According to HISS, a gallium vacancy near the interface of SiO$_2$ with the (1$\bar{1}$00) surface of GaN (3.4 Å from interface 2 on the GaN side, site with 4 N neighbors) (remark: one site in one model; a metastable level in HSE06; the defect moves or rebonds away from this site; a broken-symmetry spin state; the same calculation in HSE06 missed its lab check) has a +2/+1 CTL relative to the GaN VBM of 0.53 eV.

According to HSE06, a Si dangling bond with three N back-bonds and added NH$_2$ near the Si$_3$N$_4$ interface on the polar faces of GaN (depth 1.0 Å in a-Si$_3$N$_4$ from interface 2 with the N face (000$\bar{1}$) of GaN) (remark: one site in one model; a metastable level; the glass itself may hold the carrier; a lower structure may be missing; the carrier is trapped on other atoms nearby; this method missed its lab check) has a +1/0 CTL relative to the GaN VBM of 0.82 eV.

At the HISS level, vacant N site near the boundary between Al$_2$SiO$_5$ and GaN(0001) (0.8 Å into GaN from interface 2, N-face GaN (000$\bar{1}$) / Al$_2$SiO$_5$, mixed 3 Ga, 1 Si coordination) (remark: one site in one model; one charge is only metastable; includes a wider rearrangement of the stack; the same calculation in HSE06 missed its lab check) shows a 0/-1 CTL relative to the GaN VBM of 4.12 eV.

At the HSE06 level, near-interface V_Ga, fully strained (pseudomorphic) Al$_{0.5}$Ga$_{0.5}$N on GaN(0001) (in GaN, 1.0 Å from interface 1 (GaN (0001), Ga face, against Al$_{0.5}$Ga$_{0.5}$N), 4 N neighbours) (remark: one site in one model; a metastable level; the defect moves or rebonds away from this site; a broken-symmetry spin state; this method missed its lab check) shows a +2/+1 CTL relative to the GaN VBM of 0.85 eV, a CTL (+2/+1) depth below the GaN CBM of 2.36 eV, a +2/+1 CTL relative to the Al$_{0.5}$Ga$_{0.5}$N VBM of 1.22 eV and a CTL (+2/+1) depth below the Al$_{0.5}$Ga$_{0.5}$N CBM of 2.92 eV.

According to TASK, C on Ga's site with added H near the interface of Al2O3 on GaN(0001) (Ga-face GaN(0001)/Al$_2$O$_3$, interface no. 1, 1.3 Å on the GaN side) (remark: one site in one model; the passivant doesn't stay bonded at the defect; its depth differs with its charge; the same calculation in HSE06 missed its lab check) has a +2/0 CTL relative to the GaN VBM of 1.36 eV.